Formula, Space group, System, Functional, Remark, Result, experiment
strontium calcium zinc phosphide (SrCaZnP2), Cmc21, -, HSE06, -, formation energy -1.03 eV/atom, -
(0001)-oriented AlSi2ON3 surface, P63/m, -, r2SCAN, -, surface energy 2.42 J/m2, -
Rb2InAlSn4, P21, (201) surface, r2SCAN, -, surface energy 0.42 J/m2, -
Re2RuB6, Cmcm, (010) surface, r2SCAN, -, surface energy 3.12 J/m2, -
AgScV2Te4, P21/m, -, r2SCAN, -, largest atomic moment 2.56 μB; magnetisation 0.00 T; lead of parallel spins over the best other order -83 meV per magnetic atom, -
scandium tantalum niobium oxide (Sc10TaNb9O40), P2, -, r2SCAN, -, density 5.01 g/cm³; energy above competing phases 0 meV/atom; cohesive energy 7.03 eV/atom, -
Li4ZrGa6Al9, R-3m, -, "r2SCAN, from the optical spectrum", -, plasma energy of the free electrons 5.44 eV, -
K6CdTl6Pb6, R-3, -, r2SCAN, -, magnetic moment 0.00 μB/atom, -
iron aluminum silicide (Fe5AlSi4), P4/mmm, -, r2SCAN, -, formation energy -0.28 eV/atom, -
holmium tin fluoride (HoSnF7), P21, -, r2SCAN0, -, formation energy -3.62 eV/atom, -
K4ZnSeS2, P21, -, HSE06, -, calculated least direct gap 2.82 eV; density 2.52 g/cm³; energy above competing phases 102 meV/atom, -
Zr-Co-Ga compound Zr2CoGa8, P4/mmm, "(1 0 1) surface, NSP calculation", r2SCAN, -, work function 4.15 eV, -
NaBa2La2AsS4, C2/m, carriers: holes, HSE06, -, "hole mass in HSE06, in the lightest direction 0.48 mₑ; hole mass in HSE06, in the heaviest direction 8.42 mₑ; assured density-of-states mass of the holes in HSE06 1.70 mₑ; complexity factor of the holes in HSE06 1.9; assured complexity factor of the holes in HSE06 1.8; least vertical distance from the holes' band to the next, near its edge, in HSE06 0.59 eV", -
magnesium cadmium antimonide (Mg4CdSb10), I41, temperature: 300, r2SCAN+rVV10, -, lattice thermal conductivity in its best direction at 300 K by the Boltzmann equation in r2SCAN 2.57 W/(m K); mean lattice thermal conductivity with one isotope of each element at 300 K by the Boltzmann equation in r2SCAN 2.13 W/(m K); share of the heat-carrying phonons' scattering that is by four-phonon collisions at 300 K by the Boltzmann equation in r2SCAN 11.1 %; free path beyond which half of the heat is carried at 300 K by the Boltzmann equation in r2SCAN 88.4 nm; lattice thermal conductivity along a at 300 K by the Boltzmann equation in r2SCAN 1.89 W/(m K); lattice thermal conductivity along b at 300 K by the Boltzmann equation in r2SCAN 1.89 W/(m K), -
Hf2ZrGeO8, I-42m, -, HSEsol, -, calculated least direct gap 6.13 eV; density 8.48 g/cm³; energy above competing phases 13 meV/atom, -
rhodium vanadium oxide (Rh3VO6), R3, temperature: 300, Boltzmann equation in r2SCAN+U, without scattering by spins, mean lattice thermal conductivity in r2SCAN+U at 300 K 37.0 W/(m K); lattice thermal conductivity in its worst direction at 300 K by the Boltzmann equation in r2SCAN+U 36.61 W/(m K); ratio of the best direction's lattice thermal conductivity to the worst's at 300 K by the Boltzmann equation in r2SCAN+U 1.03, -
(0 1 0)-oriented LiCaCuSiS4 surface, P21/c, -, r2SCAN, -, ionization potential 5.35 eV, -
CuHgCdZnAlTe5, P1, "bands: hse06, direction: fastest, kelvin: 300, field: 100, length: 50", ensemble Monte Carlo (on r2SCAN's valleys corrected by HSE06), -, mean velocity of electrons over their first 50 nm at 100 kV/cm 3.87 10⁷ cm/s; electron mobility along the field by Monte Carlo 1500 cm²/(V s), -
Y-Mn-Ni compound Y3MnNi8, R3m, -, r2SCAN, -, largest atomic moment 4.12 μB; magnetisation 0.37 T; size of the spin polarisation at Fermi level 47 %; lead of parallel spins over the best other order 17 meV per magnetic atom, -
As, Pm-3m, -, rev-vdW-DF2, -, formation energy 0.11 eV/atom, As (yellow): formation enthalpy = 14.6 kJ/mol (relative to gray arsenic)
CrB-type NbB, Cmcm, -, r2SCAN, -, shear modulus 210 GPa; Young's modulus 502 GPa, -
CdGa4ON4, P63mc, -, r2SCAN, -, formation energy -0.73 eV/atom, -
chromium tantalum oxide (CrTaO4), Pmc21, temperature: 300, "Boltzmann equation in PET-OMat, on a structure that the potential relaxed and DFT didn't", -, "mean lattice thermal conductivity at 300 K by the Boltzmann equation in a learned potential 15.76 W/(m K); lattice thermal conductivity in its best direction at 300 K by the Boltzmann equation in a learned potential 29.21 W/(m K); lattice thermal conductivity in its worst direction at 300 K by the Boltzmann equation in a learned potential 8.98 W/(m K); ratio of the best direction's lattice thermal conductivity to the worst's at 300 K by the Boltzmann equation in a learned potential 3.25; mean lattice thermal conductivity with one isotope of each element at 300 K by the Boltzmann equation in a learned potential 15.78 W/(m K); mean width of the phonons, as a share of their frequency, at 300 K by the Boltzmann equation in a learned potential 1.80 %", -
La2TeBr2, R-3m, -, r2SCAN+rVV10, -, formation energy -1.95 eV/atom, -
titanium manganese cobalt silicide (TiMn2Co6Si3), Immm, -, r2SCAN, -, largest atomic moment 3.20 μB; magnetisation 1.04 T; size of the spin polarisation at Fermi level 100 %; lead of parallel spins over the best other order 133 meV per magnetic atom, -
(SF3)(BF4), I23, -, "a learned potential, harmonic, on a structure that the potential relaxed and DFT didn't", -, lowest optical phonon at Γ (negative if imaginary) by a learned potential 37 cm⁻¹; highest phonon at Γ without the LO shift by a learned potential 1205 cm⁻¹; lowest phonon among the waves that double the cell (negative if imaginary) by a learned potential -6 cm⁻¹; top of the phonon spectrum by a learned potential 1229 cm⁻¹, -
KBa2CrNbReO9, P3m1, "double counting: fixed, bands: r2scan, kelvin: 600", "r2SCAN+DMFT at 600 K with a fixed double counting, paramagnetic, with an assumed rate for phonons", -, paramagnet's resistivity at 600 K by DMFT 349 μΩ cm, -
lead molybdenum oxide (PbMo6O12), R-3, "temperature: 300, mass of: Pb, mass: 20.0", "Boltzmann equation in r2SCAN, with Pb's mass set to 20", -, "share of the lattice thermal conductivity that is tunnelling between modes at 300 K by the Boltzmann equation in r2SCAN, with one element's mass changed 8.76 %; share of the heat-carrying phonons' scattering that is by four-phonon collisions at 300 K by the Boltzmann equation in r2SCAN, with one element's mass changed 5.5 %; free path beyond which half of the heat is carried at 300 K by the Boltzmann equation in r2SCAN, with one element's mass changed 44.6 nm; lattice thermal conductivity along a at 300 K by the Boltzmann equation in r2SCAN, with one element's mass changed 4.30 W/(m K); lattice thermal conductivity along b at 300 K by the Boltzmann equation in r2SCAN, with one element's mass changed 4.30 W/(m K); lattice thermal conductivity along c at 300 K by the Boltzmann equation in r2SCAN, with one element's mass changed 4.62 W/(m K)", -
MgTa4O11, C2, -, r2SCAN, -, bulk modulus 155 GPa, -
WSiP3, P-3m1, -, rev-vdW-DF2, -, density 5.64 g/cm³; energy above competing phases 22 meV/atom, -
RbBaTiTaO6, P63/mmc, -, r2SCAN, -, formation energy -3.12 eV/atom, -
Pd-Be compound PdBe2, I4/mmm, -, r2SCAN, -, volume 10.3 Å³/atom, -